When HfZr2O6 (P21/c) is calculated with r²SCAN, the shear modulus is 95 GPa and the elastic modulus (E) is 246 GPa. We ran GGA-PBEsol on tetragonal ZrSc2CsTe2 (P4/mmm) and found that its shear modulus is 29 GPa and its elastic modulus (E) is 73 GPa. When tetragonal Au3CuHf8 (P4/mmm) is calculated with r²SCAN, the shear modulus is 63 GPa and the elastic modulus (E) is 165 GPa. When orthorhombic GaIn3N4 (Pmn21) is calculated with r2SCAN+rVV10, the shear modulus is 66 GPa and the elastic modulus (E) is 174 GPa. We ran r2SCAN+rVV10 on tetragonal Co3ZrMgCaNaSi3 (P4/nmm) and found that its shear modulus is 39 GPa and its elastic modulus (E) is 91 GPa. We ran r²SCAN on hexagonal Ta3Zr2LiN6 (P63/mcm) and found that its shear modulus is 198 GPa and its elastic modulus (E) is 481 GPa. When Sc2Ti3C4 (C2/m) is calculated with r²SCAN, the shear modulus is 118 GPa and the elastic modulus (E) is 285 GPa. When trigonal Nb14GaLi13O28 (P-3) is calculated with r²SCAN, the shear modulus is 97 GPa and the elastic modulus (E) is 241 GPa.